r2SCAN gives Hf3Ta2N6 in P-3m1 a ρ_calc of 12.20 g/cc, an E_hull (compound itself excluded from the hull) of 194 meV atom⁻¹, an E_coh of 7.29 eV atom⁻¹ and a density of states at the Fermi level of 0.06 per eV per atom. r²SCAN, with faces that a learned potential relaxed and DFT didn't predicts that LiMgInF6 in P321 has a 5 nm particle formation energy from slabs optimized with a machine learning potential rather than DFT of -3.166 eV atom⁻¹. PBEsol gives Cs2La4Th2Ge5Se7 in P1 a G-modulus of 19 GPa and a modulus of elasticity of 48 GPa. r²SCAN+rVV10 gives a (110)-oriented Ca4As2O surface in Pnma a surface energy γ of 0.86 J/m². r²SCAN+U gives Bi7Ni4PO24 in Pmm2 a maximum local magnetic moment of 1.69 μB, a Js of 0.00 T, a magnitude of the spin polarisation of the Fermi-level density of states of 0.00 % and a lowest energy among non-FM spin configurations, referenced to FM of -11 meV per magnetic atom. r²SCAN+rVV10 gives La5Cu3GaSi4BrF in R-3m a particle elongation (Gibbs–Wulff construction) of 1, a flatness of the Wulff construction of 9.5, a proportion of the equilibrium particle surface occupied by the dominant facet type of 84 %, a Wulff-shape surface energy Σγ_hkl A_hkl/ΣA_hkl of 0.29 J/m² and a sphericity (Wulff construction) of 0.45. QSGW with the vertex gives LiLaMo6Se6S2 in P1 a quasiparticle band gap from QSGW including vertex corrections of 1.34 eV and a lowest direct QP bandgap (QSGW incl. vertex correction) of 1.56 eV. r2SCAN predicts that magnesium aluminate in Pmma has a total magnetic moment per atom of 0.00 μB/atom. r2SCAN gives a (111)-oriented dinickel germanide surface in P4/nmm a r2SCAN-calculated energy of nondissociative adsorption of H2O of -0.40 eV. HSE06+D3 predicts that YbCl2 in P-3m1 has a computed VBM–CBM gap of 3.24 eV. r2SCAN predicts that CaPdIn2 in Cmcm has a ρ_calc of 6.87 g/cc, an E_hull (compound itself excluded from the hull) of -42 meV atom⁻¹, an E_coh of 3.46 eV atom⁻¹ and a density of states at the Fermi level of 0.39 per eV per atom. r2SCAN predicts that PaPd6Sn in Fm-3m has a ρ_calc of 12.25 g/cc, an E_hull (compound itself excluded from the hull) of 30 meV atom⁻¹, an E_coh of 4.88 eV atom⁻¹ and a density of states at the Fermi level of 0.71 per eV per atom.